First-principles data

| Crystal | Space group | System | Method | Density of states within about 0.4 eV of the Fermi level [states/eV per atom] |
|---|---|---|---|---|
| Ge$_{3}$Si$_{7}$C$_{2}$ | No. 8 | - | hybrid DFT (HSE06) | 0.023 |
| Sc$_{2}$SbTe | No. 160 | $\mathrm{V_{Te}}$ (q = 0) center, calculated in a cell of 28 atoms | TASK | 0.584 |
| In10Sn4Bi | I4/m | neutral Bi interstitial, 30-atom cell | DFT (PBEsol) | 0.493 |
| ScAg$_{3}$Zn$_{2}$ | No. 194 | $\mathrm{Hf_{Sc}}$ center, substituted fraction x = 1/6 | DFT (PBEsol) | 0.506 |
| PdCo$_{3}$SiGe$_{3}$ | No. 8 | $\mathrm{In_{Pd}}$ center, substituted fraction x = 1/4 | hybrid DFT (HSE06) | 0.272 |
| Hf3TiSe4Te4 | P3m1 | - | r2SCAN+SOC | 0.311 |
| HfNi4P2 | P42/mnm | - | r2SCAN+rVV10 | 0.640 |
| AuCu$_{2}$Zn | No. 47 | $\mathrm{Ag_{Cu}}$ center, substituted fraction x = 1/16 | WC | 0.288 |